Calculations on a superlattice of alternating (111) layers of perovskite CaTiO₃ and CaZrO₃ (alternating 3 and 1 cation planes, zero stress) with GGA-PBEsol (remark: not checked against measurements) yield a total energy relative to the perovskite end members (0.75 CaTiO₃ + 0.25 CaZrO₃) of 50.8 meV per formula unit. Calculations on a ZnBr₂/SnSe₂ bilayer with CdI₂-type ZnBr₂ over SnSe₂, antiparallel, in AbC BaC stacking (sites labeled bottom to top, uppercase for anions and lowercase for cations, strained to the same lattice parameter) with optB86b-vdW (remark: not checked against measurements) yield an electrostatic potential offset between vacuum plateaus (top minus bottom) of 98.3 mV, an ω_shear (rigid layers) of 14.1 cm^-1 and an ω_LBM (rigid layers) of 27.2 cm^-1.